We ran ωB97X-D3(BJ) on gaseous BMe2(acac)⁺ (doublet, cation of: (acetylacetonato)dimethylborane) and found that its zero-point energy is 5.204 eV.
When gaseous SiF3(hmds) (name: (bis(trimethylsilyl)amino)trifluorosilane) is calculated with ωB97X-D3(BJ), the zero-point energy is 6.582 eV.
We ran ωB97X-D3(BJ) on gaseous Mn(SiH3)(CO)5 (name: pentacarbonyl(silyl)manganese) and found that its zero-point energy is 1.898 eV.
We ran ωB97X-D3(BJ) on gaseous Cr(C6H6)⁺ (sextet, cation of: (benzene)chromium) and found that its zero-point energy is 2.799 eV.
When gaseous Co(CO)2(NO)(NCMe)⁻ (doublet, in loosely held pieces, anion of: (acetonitrile)dicarbonyl(nitrosyl)cobalt) is calculated with ωB97X-D3(BJ), the zero-point energy is 1.867 eV.